Calculations on a substitutional chlorine impurity at the carbon site in 3C-carborundum with DD-RSH-CAM yield a (2+/3+) thermodynamic transition level above the valence band edge of 1.48 eV, a (2+/3+) thermodynamic transition level below the conduction band edge of 0.97 eV, a (+/2+) thermodynamic transition level above the valence band edge of 1.81 eV and a (+/2+) thermodynamic transition level below the conduction band edge of 0.63 eV. With DD-RSH-CAM, we obtain for a silicon interstitial defect in zinc blende boron monophosphide (remark: a lower state may be missing; this method missed its lab check) a (0/2+) thermodynamic transition level above the valence band edge of 0.81 eV and a (0/2+) thermodynamic transition level below the conduction band edge of 1.14 eV. With r2SCAN, we obtain for the strontium-hydrogen pair (Sr_Hf–Hᵢ) in baddeleyite-type hafnium(IV) oxide (total magnetic moment 1 μB for q = 0 and 0 μB for q = -1) (remark: one charge is never the lowest (negative U); this method missed its lab check) a (-/0) thermodynamic transition level above the valence band edge of 0.28 eV and a (-/0) thermodynamic transition level below the conduction band edge of 4.30 eV. With HSE06, we obtain for a substitutional mercury impurity at the silicon site in alpha-quartz silicon(IV) oxide (lowest-energy structure taken separately for each charge) (remark: a doubtful state; not checked against measurements) a (-/0) thermodynamic transition level above the valence band edge of 3.19 eV. Calculations on interstitial K in diamond-cubic Ge (Fd-3m) with DD-RSH-CAM + a hydrogenic model with r²SCAN's band mass (remark: an unsure finite-size correction; a lower state may be missing; spin-orbit coupling matters here, and is left out; too shallow, from the light mass at Γ; this method missed its lab check) yield a (0/+) thermodynamic transition level above the valence band edge of 0.71 eV and a (0/+) thermodynamic transition level below the conduction band edge of 0.00 eV. Calculations on a tantalum interstitial defect in trigonal yttrium oxide fluoride with DD-RSH-CAM (remark: a lower state may be missing; spin-orbit coupling matters here, and is left out; less sure for a partly filled d or f shell; the host's gap may be too wide; this method missed its lab check) yield a (2+/3+) thermodynamic transition level above the valence band edge of 5.04 eV, a (2+/3+) thermodynamic transition level below the conduction band edge of 3.48 eV, a (+/2+) thermodynamic transition level above the valence band edge of 5.39 eV and a (+/2+) thermodynamic transition level below the conduction band edge of 3.13 eV. With G0W0 from r²SCAN + r²SCAN relaxation energies, we obtain for a substitutional hydrogen impurity at the germanium site in GeSi₃ (P-4m2) (ordered phase of the alloy) (remark: a less sure level; not converged with the cell's size; not checked against measurements) a (-/0) thermodynamic transition level above the valence band edge of 0.80 eV. Calculations on a substitutional arsenic impurity at the nitrogen site in Al₇ScN₈ (Cm) (ordered alloy, Wyckoff position 2a, coordinated by 4 Al at an average distance of 1.94 Å) with r²SCAN with HSE06 band edges + a polaron self-interaction correction (remark: may be too deep; the host's gap may be too narrow) yield a (0/+) thermodynamic transition level above the valence band edge of 1.47 eV and a (0/+) thermodynamic transition level below the conduction band edge of 3.87 eV.